Task: estimate the HSE06 result for V2CoIrNi2Si6 in Pm (1 + 1 superlattice).
Answer: mean Co–neighbor distance (8 nearest neighbors) 2.323 angstrom and mean Ir–neighbor distance (8 nearest neighbors) 2.424 angstrom